Simulation summary

Compound  Symmetry  Case  Theory  Remark  Isotropic hyperfine coupling constant of ¹⁷⁷Hf [MHz]  ¹⁷⁷Hf anisotropic hyperfine parameter b (A∥ = a + 2b) [MHz]
monoclinic HfO2  P21/c  Ca on Hf's site, charge -1, spin 1/2, about C1 symmetry, nucleus: Hf with 7 O at 2.05 to 2.24 Å, 3.84 Å from the atom with the most spin  r2SCAN on HSE06 geometries  this charge is never the stable one; the isotropic part lacks core polarization  -3.67  -0.05